Computed values

| crystal | symmetry | functional | remark | result |
|---|---|---|---|---|
| GaB2N2Sb | P3m1 | r2SCAN+rVV10 | - | computed band-gap energy 0.00 eV |
| Y6InSnC2 | Fm-3m | r2SCAN+SOC | - | formation enthalpy -0.80 eV per atom |
| Cd4S3Se | Cm | GGA-PBEsol | without LO-TO splitting | maximum zone-center phonon frequency (no LO-TO splitting) 287 1/cm |
| In4N3Sb | Pm | v2-sregTM | - | DOS within ~0.2 eV of E_F 0.146 states/eV per atom |
| SrK2S2 | P-3m1 | vdW-DF3-opt2 | - | V/N 29.4 Å³ per atom |
| Mg5S3Te2 | Imm2 | GGA-PBEsol | - | direction-averaged optical dielectric constant 4.964; long-wavelength refractive index n_∞ averaged over polarisation directions 2.228 |
| vanadium(IV) sulfide (VS2) | P42/mnm | HSE | - | computed band-gap energy 0.00 eV |
| FeNiSi2 | P4/mmm | PBEsol+DMFT | - | maximum long-time d-shell magnetic moment in the paramagnetic phase 0.500 Bohr magnetons; largest equal-time local magnetic moment of any d shell 1.665 Bohr magnetons; m*/m_band 1.637 |